First-principles data

Crystal & Symmetry & Theory & Result \\
\hline
CaLaAgS3 & Cmcm & r2SCAN & m$_h$* along c 1.2 mₑ; hole effective mass along a 1.5 mₑ; b-axis hole effective mass 2.9 mₑ \\
KSeO$_2$Cl & P2$_1$/m & r2SCAN & hole effective mass at 2° from the a axis 0.36 mₑ; m$_h$ at 2° to the (001) plane normal 9.8 mₑ; b-axis hole effective mass 15 mₑ \\
Cs$_3$RbMg$_2$Pb$_2$ & Pm & r2SCAN & effective hole mass 10° away from the [10−1] direction 1.6 mₑ; b-axis hole effective mass 2.9 mₑ; effective hole mass 12° away from the [101] direction 4.7 mₑ \\
Li$_3$In(AsO$_4$)$_2$ & C2/m & r2SCAN & b-axis hole effective mass 1.0 mₑ; hole effective mass at 4° from the a axis 10 mₑ; m$_h$ at 4° to the (001) plane normal 34 mₑ \\